Simulation summary

Crystal & Case & Method & Remark & Result \\
\hline
amorphous InGaZnO$_{4}$ with a low mass density of 5.53 g cm⁻³ & In atom (bonded to 5 O; to 6 O without the defect; 3.69 Å from the defect) at interstitial H (charge -1; as H on metal; nearest metals Zn at 1.7 Å, Ga at 1.8 Å, Zn at 2.2 Å, Ga at 2.9 Å and Ga at 3.1 Å) & r2SCAN & such values missed their lab check, which had only other elements; a learned potential made the glass; usually not the lowest form at this charge & quadrupole coupling C_Q of ¹¹⁵In -167 MHz; field-gradient asymmetry η 0.79 \\
amorphous SiO$_{2}$ with 4.1 OH per 100 Å² of surface & reaction O-H* + HfI4 → O-HfI3* + HI at a full inhibitor layer of acetic acid (bound by AcOH + OH* → C2H3O2* + H2O; 3.4 per nm²), less one molecule per cell,, simulation cell cross-section 1.45 nm² & ωB97M-V//r²SCAN+rVV10 & not checked against measurements; one patch of a glass that a learned potential made; the slab has a lower form & reaction energy (from the separated reactants to the adsorbed products) -1.25 eV \\
the reaction BHOC(CF3)(CHC(CF3)(O))* → hfac* + BH* on Ru(0001) & hfac: hexafluoroacetylacetonate & optB88-vdW//rev-vdW-DF2 & not checked against measurements & reaction energy (each species adsorbed separately) 0.52 eV \\